Calculated properties

crystal, symmetry, system, functional, remark, result
Hg1 Mg3 S3 Se1, No. 8, -, vdW-DF3-opt1, -, energy of formation -1.18 eV/atom
γ-FeSi2, -, +3.6% biaxial strain parallel to (001), GW (G₀W₀@PBEsol), -, density of states within about 0.2 eV of the Fermi level 0.936 states/eV per atom; mean Fermi velocity 3.846 10⁵ m/s
Ba2 Bi1 La1 O6, No. 12, -, PET-OMAD-S+D3(BJ) (machine-learned potential), -, volume 16.6 Å³/atom
Ba2 O6 Ti1 Zr1, No. 225, "ε = +1.5% along [111], all other strain components zero", GGA-PBEsol, -, static permittivity 188.2
Li2AuInCl6, R3, -, GGA-PBEsol, -, lowest optical phonon at the zone centre (negative if imaginary) 44.76 cm⁻¹; mean electronic relative permittivity 3.831; long-wavelength refractive index (mean over directions) 1.957
Au4 In4 La1 Sc2 Y1, No. 12, -, r²SCAN, -, energy of formation -0.75 eV/atom
Ca1 N4 P2, No. 9, -, GGA-PBEsol, -, volume 11.6 Å³/atom
C1 N3 Ta3 V1, No. 156, in the VW3CN3 lattice, GGA-PBEsol, -, density of states within about 0.2 eV of the Fermi level 0.388 states/eV per atom
Ga1 Ge2 In2 S6 Sc1, No. 5, -, HSE, without LO-TO splitting, top optical phonon 309 cm-1
Ba3 Ca3 O18 Sr2 Ta4, No. 174, -, MACE-MPA-0 (machine-learned potential), -, energy of formation -3.14 eV/atom
Ga2AsPSe6Te2, P1, -, r2SCAN50, -, theoretical smallest direct gap 3.415 eV
Sr6Sb2AsBr3, C2/m, -, GGA-PBEsol, -, hole mass (harmonic mean over directions) 0.473 m_e; shear modulus (Hill average) 15.02 GPa; Young's modulus (Hill average) 37.74 GPa; highest zone-centre vibration of the computed cell 155.9 cm⁻¹; energy of mixing from Sr2SbBr and Sr2AsBr in the R-3m structure 3.241 meV/atom; Poisson's ratio (Hill average) 0.257
C1 Ga1 W2, No. 160, -, r²SCAN, -, density of states within about 0.2 eV of the Fermi level 0.596 states/eV per atom; mean Fermi velocity 4.438 10⁵ m/s
Be4 Hg2 S3 Se3, No. 156, -, SOGGA, -, hole mass (harmonic mean over directions) 0.619 m_e; shear modulus (Hill average) 34.79 GPa; Young's modulus (Hill average) 90.06 GPa; elastic constant C11 108.4 GPa; elastic constant C12 46.35 GPa
Ag3 Co4 Si4, No. 217, -, HSE, -, theoretical band gap 0.00 eV
Al1 Ga3 O12 Y4, No. 2, -, GGA-PBEsol, -, transverse speed of sound in a polycrystal 3.934 km/s; elastic Debye temperature 592.6 K
Hf2ZnN, P63/mmc, at 3 GPa, GGA-PBEsol, -, density of states within about 0.2 eV of the Fermi level 0.407 states/eV per atom
BaSrCa2P2O, I4mm, -, MACE-MPA-0 (machine-learned potential), -, elastic constant C44 25.73 GPa; Poisson's ratio (Hill average) 0.248; longitudinal speed of sound in a polycrystal 5.195 km/s; transverse speed of sound in a polycrystal 3.009 km/s; elastic Debye temperature 340.4 K
Ge2 Si1 Sn1, No. 156, +3% axial strain in the [1-100] direction, r²SCAN, -, mean transverse strain -0.627 %
Rb2CaCl2I2, I4/mmm, at 6 GPa, GGA-PBEsol, without LO-TO splitting, top optical phonon 408 cm-1
Al1 Cd4 In1 Pt2, No. 187, -, SG4, -, volume 19.0 Å³/atom
RbLuTe2, R-3m, -, HSE12s, -, theoretical band gap 2.08 eV
Ag1 Al2 Co2, No. 8, -, HISS, -, density of states within about 0.4 eV of the Fermi level 0.235 states/eV per atom; spin polarisation near the Fermi level -0.16 %; largest spin moment on one atom 1.956 μB
Al1 In1 S3, No. 155, -, TASK, -, mean electron mass 0.48 m_e